Simulation summary

## SrCa5O6 (C2/m), temperature: 600, mass of: Sr, mass: 40.1
Boltzmann equation in PET-MAD, on a structure that the potential relaxed and DFT didn't, with Sr's mass set to 40.1 results
four-phonon scattering fraction for heat-carrying phonons at 600 K (BTE, MLIP, one element's mass changed): 15.6 %
phonon MFP at 50% κ<sub>L</sub> accumulation at 600 K from the MLIP-based BTE with the atomic mass of one element modified: 9.6 nm
κ<sub>L</sub> along a at 600 K (MLIP + BTE, one element's mass changed): 6.04 W/(m·K)
MLIP-based phonon thermal conductivity in the b direction at 600 K from Boltzmann transport theory with one element's mass artificially altered: 4.56 W/(m·K)
phonon thermal conductivity in the c direction at 600 K from the Boltzmann transport equation using a machine-learned interatomic potential, with one element's mass altered: 6.27 W/(m·K)